Computed values

| Formula | Case | Method | Remark | Result |
|---|---|---|---|---|
| Ru(0001) (clean surface) | reaction Ta(NMe2)5 → C10H29N5Ta* + H* (by C-H scission; Ta(NMe2)5 = pentakis(dimethylamido)tantalum) at a full inhibitor layer of acetic acid (bound by AcOH → C2H3O2* + ½ H2; 7.6 per nm²), cell footprint 1.57 nm², gas pressure set to 10 Pa | transition-state theory on optB88-vdW//r²SCAN+rVV10 | not checked against measurements; from a constrained structure, not a true saddle; the final products' energy is unknown; the inhibitors move aside, over an unknown barrier; with estimated vibrations | log10 of the site-normalised net rate (s⁻¹) at 150 °C, parallel reactions not considered -55.8; log10 of the site-normalised net rate (s⁻¹) at 250 °C, parallel reactions not considered -46.3; log10 of the site-normalised net rate (s⁻¹) at 350 °C, parallel reactions not considered -39.9 |
| amorphous SiO2 surface with an OH density of 4.1 nm⁻² | reaction [C4H9O3P]H* + HfCl4 → [C4H9O3P]HfCl3* + HCl at a full inhibitor layer of butylphosphonic acid (bound by BuPO3H2 + OH* → PC4H10O3* + H2O; 3.4 per nm²), less one molecule per cell,, cell footprint 1.45 nm², gas pressure set to 10 Pa | transition-state theory on rev-vdW-DF2//r²SCAN+rVV10 | not checked against measurements; from a constrained structure, not a true saddle; one patch of a glass that a learned potential made; the constraint may raise the top; the products lie above the transition state; the separated products may be too high; the slab has a lower form; with estimated vibrations | log10 of the site-normalised net rate (s⁻¹) at 150 °C, parallel reactions not considered 3.5; log10 of the site-normalised net rate (s⁻¹) at 250 °C, parallel reactions not considered 4.1; log10 of the site-normalised net rate (s⁻¹) at 350 °C, parallel reactions not considered 4.1 |
| W native oxide, modeled as a-WO3 with 4.1 OH/nm² | reaction SiMe3(NMe2) → SiC5H15N(H)* (in which the surface's O-H bond parts, with what it took from the surface in brackets; SiMe3(NMe2) = (dimethylamino)trimethylsilane), cell footprint 1.46 nm², gas pressure set to 10 Pa | transition-state theory on r²SCAN+rVV10 | this method missed its lab check on sticking probabilities; no saddle was found; one patch of a glass that a learned potential made; the product can fall back, so it assumes a further step that takes 1 s | log10 of the site-normalised net rate (s⁻¹) at 150 °C, parallel reactions not considered 3.9; log10 of the site-normalised net rate (s⁻¹) at 250 °C, parallel reactions not considered 0.5; log10 of the site-normalised net rate (s⁻¹) at 350 °C, parallel reactions not considered -1.9; log10 of the site-normalised net rate (s⁻¹) at 450 °C, parallel reactions not considered -3.6 |
| a-Si3N4 slab terminated by NH2 (4.3 nm⁻²) and NH (4.3 nm⁻²) | reaction N-H* + Ti(NMe2)4 → N-Ti(NMe2)3* + HNMe2 (Ti(NMe2)4 = tetrakis(dimethylamido)titanium) at a full inhibitor layer of acetylacetone (enol) (bound by Hacac + NH2* → C5H7O2* + NH3; 3.4 per nm²), cell footprint 1.16 nm², gas pressure set to 10 Pa | transition-state theory on ωB97M-V//r²SCAN+rVV10 | not checked against measurements; from a constrained structure, not a true saddle; its edge-sharing tetrahedra may be unusually reactive; one patch of a glass that a learned potential made; the final products' energy is unknown; the slab has a lower form; with estimated vibrations | log10 of the site-normalised net rate (s⁻¹) at 150 °C, parallel reactions not considered -78.8; log10 of the site-normalised net rate (s⁻¹) at 250 °C, parallel reactions not considered -64.5; log10 of the site-normalised net rate (s⁻¹) at 350 °C, parallel reactions not considered -54.8 |
| bare Mo(110) | reaction [C4H10N]* + MoCl5 → Cl* + [C4H10N]MoCl4* at a full inhibitor layer of butylamine (bound by BuNH2 → C4H10N* + ½ H2; 5.9 per nm²), less one molecule per cell,, 1.54 nm² cell, gas at 10 Pa | transition-state theory on r²SCAN+rVV10 | not checked against measurements; from a constrained structure, not a true saddle; the adsorbed precursor is ionized, so this holds only at about one per cell; the top may be a constrained point on the way into the layer; with estimated vibrations | log10 of the site-normalised net rate (s⁻¹) at 250 °C, parallel reactions not considered 4.1; log10 of the site-normalised net rate (s⁻¹) at 400 °C, parallel reactions not considered 4.1; log10 of the site-normalised net rate (s⁻¹) at 550 °C, parallel reactions not considered 4.0 |
| amorphous Al2O3 surface with an OH density of 7.2 nm⁻² | reaction Mo(CO)6 → Mo(CO)5* + CO at a full inhibitor layer of isopropanol (bound by iPrOH + OH* → C3H7O* + H2O; 3.6 per nm²), cell footprint 1.11 nm², gas pressure set to 10 Pa | transition-state theory on ωB97M-V//r²SCAN+rVV10 | not checked against measurements; a surface atom is drawn up, over an unknown barrier; from a constrained structure, not a true saddle; one patch of a glass that a learned potential made; the final products' energy is unknown; the slab has a lower form; with estimated vibrations | log10 of the site-normalised net rate (s⁻¹) at 150 °C, parallel reactions not considered -49.6; log10 of the site-normalised net rate (s⁻¹) at 250 °C, parallel reactions not considered -40.2; log10 of the site-normalised net rate (s⁻¹) at 350 °C, parallel reactions not considered -33.7 |
| bare W(110) | reaction Hf(NMe2)4 → Hf(NMe2)3* + NMe2* (Hf(NMe2)4 = tetrakis(dimethylamido)hafnium) at a full inhibitor layer of trichloro(propyl)silane (bound by Si(nPr)Cl3 → SiC3H7* + 3 Cl*; 1.3 per nm²), 1.48 nm² cell, gas at 10 Pa | transition-state theory on optB88-vdW//r²SCAN+rVV10 | not checked against measurements; from a constrained structure, not a true saddle; the inhibitors move aside, over an unknown barrier; the product can fall back, so it assumes a further step that takes 1 s; with estimated vibrations | log10 of the site-normalised net rate (s⁻¹) at 150 °C, parallel reactions not considered 4.1; log10 of the site-normalised net rate (s⁻¹) at 250 °C, parallel reactions not considered 0.9; log10 of the site-normalised net rate (s⁻¹) at 350 °C, parallel reactions not considered -2.4 |
| clean (100)-oriented TiN surface | reaction Mo(PhEt)2 → Mo(PhEt)* + PhEt* (Mo(PhEt)2 = bis(ethylbenzene)molybdenum) at a full inhibitor layer of 3-hexyne (bound by hexyne → C6H9* + ½ H2; 2.8 per nm²), less one molecule per cell,, cell footprint 1.78 nm², gas pressure set to 10 Pa | transition-state theory on r²SCAN+rVV10 | not checked against measurements; a by-product's leaving isn't counted; a structure isn't fully relaxed; from a constrained structure, not a true saddle; other bonds change too; the inhibitors move aside, over an unknown barrier; with estimated vibrations | log10 of the site-normalised net rate (s⁻¹) at 150 °C, parallel reactions not considered -10.1; log10 of the site-normalised net rate (s⁻¹) at 250 °C, parallel reactions not considered -8.6; log10 of the site-normalised net rate (s⁻¹) at 350 °C, parallel reactions not considered -7.7 |
| Cu(111) (clean surface) | reaction CH3S* + H2 → MeSH + H* at a full inhibitor layer of methanethiol (bound by MeSH → CH3S* + ½ H2; 6.1 per nm²), cell footprint 1.48 nm², gas pressure set to 10 Pa | transition-state theory on optB88-vdW//r²SCAN+rVV10 | r2SCAN+rVV10 missed its lab check on layers' densities and losses; a higher saddle may lie on the way | log10 of the site-normalised net rate (s⁻¹) at 150 °C, parallel reactions not considered -8.9; log10 of the site-normalised net rate (s⁻¹) at 250 °C, parallel reactions not considered -6.7; log10 of the site-normalised net rate (s⁻¹) at 350 °C, parallel reactions not considered -5.2; log10 of the site-normalised net rate (s⁻¹) at 450 °C, parallel reactions not considered -4.1 |
| amorphous Ta2O5 surface with an OH density of 4.7 nm⁻² | reaction O-H* + Hf(MeCp)2Me2 → O-Hf(MeCp)Me2* + MeCpH (Hf(MeCp)2Me2 = dimethylbis(methylcyclopentadienyl)hafnium), cell footprint 1.27 nm², gas pressure set to 10 Pa | transition-state theory on HSE06-D3(BJ)//r²SCAN+rVV10 | r2SCAN+rVV10 missed its lab check on sticking probabilities; one patch of a glass that a learned potential made; the slab has a lower form; with estimated vibrations | log10 of the site-normalised net rate (s⁻¹) at 150 °C, parallel reactions not considered -4.3; log10 of the site-normalised net rate (s⁻¹) at 250 °C, parallel reactions not considered -1.3; log10 of the site-normalised net rate (s⁻¹) at 350 °C, parallel reactions not considered -0.8; log10 of the site-normalised net rate (s⁻¹) at 450 °C, parallel reactions not considered -0.9 |
| a-MoO3 surface (4.1 OH nm⁻²) representing the native oxide of molybdenum | reaction O-[C3H9Si]* + HfCl4 → O-HfCl3* + [C3H9Si]Cl at a full inhibitor layer of (dimethylamino)trimethylsilane (bound by SiMe3(NMe2) + H* → SiC3H9* + C2H7N; 2.7 per nm²), cell footprint 1.46 nm², gas pressure set to 10 Pa | transition-state theory on r²SCAN+rVV10 | not checked against measurements; an unconfirmed saddle; one patch of a glass that a learned potential made; with estimated vibrations | log10 of the site-normalised net rate (s⁻¹) at 150 °C, parallel reactions not considered -7.0; log10 of the site-normalised net rate (s⁻¹) at 250 °C, parallel reactions not considered -5.8; log10 of the site-normalised net rate (s⁻¹) at 350 °C, parallel reactions not considered -5.0 |
| amorphous TiO2 surface with an OH density of 4.1 nm⁻² | reaction O-H* + Ru(dmpd)2 → O-Ru(dmpd)* + Hdmpd (Ru(dmpd)2 = bis(2,4-dimethylpentadienyl)ruthenium), cell footprint 1.46 nm², gas pressure set to 10 Pa | transition-state theory on optB88-vdW//r²SCAN+rVV10 | r2SCAN+rVV10 missed its lab check on sticking probabilities; one patch of a glass that a learned potential made; the product can fall back, so it assumes a further step that takes 1 s | log10 of the site-normalised net rate (s⁻¹) at 150 °C, parallel reactions not considered 1.2; log10 of the site-normalised net rate (s⁻¹) at 250 °C, parallel reactions not considered 3.3; log10 of the site-normalised net rate (s⁻¹) at 350 °C, parallel reactions not considered 3.6; log10 of the site-normalised net rate (s⁻¹) at 450 °C, parallel reactions not considered 3.5 |
| H-passivated Si(100)-2×1 with each dimer atom bonded to one H | reaction HfCpCl3 → Hf(C5H5)Cl2* + Cl* (opening one of the surface's Si-Si bonds; HfCpCl3 = trichloro(cyclopentadienyl)hafnium), cell footprint 1.18 nm², gas pressure set to 10 Pa | transition-state theory on HSE06-D3(BJ)//r²SCAN+rVV10 | r2SCAN+rVV10 missed its lab check on sticking probabilities; the product can fall back, so it assumes a further step that takes 1 s; with estimated vibrations | log10 of the site-normalised net rate (s⁻¹) at 150 °C, parallel reactions not considered -18.2; log10 of the site-normalised net rate (s⁻¹) at 250 °C, parallel reactions not considered -17.6; log10 of the site-normalised net rate (s⁻¹) at 350 °C, parallel reactions not considered -17.1; log10 of the site-normalised net rate (s⁻¹) at 450 °C, parallel reactions not considered -16.8 |
| Si0.5Ge0.5(100)-(2×1), with one H on each dimer atom | reaction Ge-H* + SiH2Cl2 → Ge-SiH2Cl* + HCl, 1.22 nm² cell, gas at 10 Pa | transition-state theory on optB88-vdW//r²SCAN+rVV10 | r2SCAN+rVV10 missed its lab check on sticking probabilities; one random arrangement of the alloy; with estimated vibrations | log10 of the site-normalised net rate (s⁻¹) at 150 °C, parallel reactions not considered -13.9; log10 of the site-normalised net rate (s⁻¹) at 250 °C, parallel reactions not considered -11.1; log10 of the site-normalised net rate (s⁻¹) at 350 °C, parallel reactions not considered -9.2; log10 of the site-normalised net rate (s⁻¹) at 450 °C, parallel reactions not considered -7.8 |
| amorphous HfO2 surface with an OH density of 6.7 nm⁻² | reaction C3H9OSi* + H* → C3H10OSi at a full inhibitor layer of methoxytrimethylsilane (bound by SiMe3(OMe) + H* → SiC3H9* + CH4O; 2.5 per nm²), lateral cell area: 1.19 nm² | transition-state theory on rev-vdW-DF2//r²SCAN+rVV10 | r2SCAN+rVV10 missed its lab check on layers' densities and losses; one patch of a glass that a learned potential made | log10 of the site-normalised net rate (s⁻¹) at 150 °C, parallel reactions not considered -4.7; log10 of the site-normalised net rate (s⁻¹) at 250 °C, parallel reactions not considered -0.3; log10 of the site-normalised net rate (s⁻¹) at 350 °C, parallel reactions not considered 2.6; log10 of the site-normalised net rate (s⁻¹) at 450 °C, parallel reactions not considered 4.7 |
| AlN(0001) with three NH2 and one NH3 per four surface Al atoms | reaction N-H* + HfCp2Me2 → N-Hf(C5H5)Me2* + CpH (HfCp2Me2 = bis(cyclopentadienyl)dimethylhafnium), cell footprint 1.00 nm², gas pressure set to 10 Pa | transition-state theory on optB88-vdW//r²SCAN+rVV10 | r2SCAN+rVV10 missed its lab check on sticking probabilities; crowded by its periodic images; other bonds change too; the polar slab has an unscreened field | log10 of the site-normalised net rate (s⁻¹) at 150 °C, parallel reactions not considered -21.4; log10 of the site-normalised net rate (s⁻¹) at 250 °C, parallel reactions not considered -17.6; log10 of the site-normalised net rate (s⁻¹) at 350 °C, parallel reactions not considered -15.1; log10 of the site-normalised net rate (s⁻¹) at 450 °C, parallel reactions not considered -13.2 |
| Cu2O(100) slab with 5.6 bridge-bonded OH per nm² (native Cu oxide model) | reaction [C4H9O3P]H* + Ru(EtCp)2 → [C4H9O3P]Ru(EtCp)* + EtCpH (Ru(EtCp)2 = bis(ethylcyclopentadienyl)ruthenium) at a full inhibitor layer of butylphosphonic acid (bound by BuPO3H2 + OH* → PC4H10O3* + H2O; 5.6 per nm²), less one molecule per cell,, cell footprint 1.43 nm², gas pressure set to 10 Pa | transition-state theory on r²SCAN+rVV10 | not checked against measurements; from a constrained structure, not a true saddle; the final products' energy is unknown; the reference layer relaxed to a lower form; with estimated vibrations | log10 of the site-normalised net rate (s⁻¹) at 150 °C, parallel reactions not considered -51.8; log10 of the site-normalised net rate (s⁻¹) at 250 °C, parallel reactions not considered -41.9; log10 of the site-normalised net rate (s⁻¹) at 350 °C, parallel reactions not considered -35.2 |
| model of the native oxide film on cobalt, wurtzite CoO(0001) with bridging OH at a surface density of 5.7 nm⁻² | reaction Mo(CO)6 → Mo(CO)5* + CO, cell footprint 1.40 nm², gas pressure set to 10 Pa | transition-state theory on HSE06-D3(BJ)//r²SCAN+rVV10 | r2SCAN+rVV10 missed its lab check on sticking probabilities | log10 of the site-normalised net rate (s⁻¹) at 150 °C, parallel reactions not considered -10.6; log10 of the site-normalised net rate (s⁻¹) at 250 °C, parallel reactions not considered -8.7; log10 of the site-normalised net rate (s⁻¹) at 350 °C, parallel reactions not considered -7.5; log10 of the site-normalised net rate (s⁻¹) at 450 °C, parallel reactions not considered -6.5 |
| bare C54-TiSi2(001) | reaction Mo(CO)6 → Mo(CO)5* + CO* (with further changes of bonds), 1.57 nm² cell, gas at 10 Pa | transition-state theory on r²SCAN+rVV10 | this method missed its lab check on sticking probabilities; includes a rearrangement of the surface; other bonds change too; the adsorbed molecule has a nearly broken bond; the product can fall back, so it assumes a further step that takes 1 s; the slab has a lower form | log10 of the site-normalised net rate (s⁻¹) at 150 °C, parallel reactions not considered 4.1; log10 of the site-normalised net rate (s⁻¹) at 250 °C, parallel reactions not considered 3.4; log10 of the site-normalised net rate (s⁻¹) at 350 °C, parallel reactions not considered 2.7; log10 of the site-normalised net rate (s⁻¹) at 450 °C, parallel reactions not considered 2.2 |